compound; symmetry; functional; remark; result
Cu2SO; Fmmm; LDA; doubtful: the cell and its end members may not have kept one structure; mixing energy relative to CuO and CuS in the P42/mmc structure 99.37 meV atom⁻¹
RbCdPO4; I-4, #82; evGW0@r2SCAN; -; theoretical direct gap E_g,dir 6.525 eV